## BaSrZnGa [F-43m]
DFT (r2SCAN) results
imaginary part of the dielectric constant due to interband transitions at 0.5 eV: 23
imaginary part of the dielectric constant due to interband transitions at 0.75 eV: 53
imaginary part of the dielectric constant due to interband transitions at 1 eV: 25
imaginary part of the dielectric constant due to interband transitions at 1.25 eV: 21
imaginary part of the dielectric constant due to interband transitions at 1.5 eV: 17
imaginary part of the dielectric constant due to interband transitions at 2 eV: 16

## Li5ThO5 [C2/m]
hybrid DFT (HSE06) results
magnitude of the largest O magnetic moment within atomic spheres: 0.39 μ_B

## CH3ON5 [Cc]
r2SCAN+rVV10 results
electron effective mass for density of states calculations: 4.8 m0
electron effective density of states (Nc) at 300 K: 2.7e+20 per cm³
splitting between the lowest and second-lowest conduction bands: 0.00 eV
effective mass (holes): 9.5 m0
mh* (DOS): 8.5 m0
effective density of states in the valence band at 300 K: 6.2e+20 per cm³

## Sn(SCN)F [Pnma]
r2SCAN + SOC results
spin splitting of the valence band: 0.00 meV
spin-splitting coefficient αVB: 0.00 eV Å
magnitude of the conduction-band spin splitting: 0.00 meV
spin-splitting coefficient α for conduction electrons: 0.00 eV Å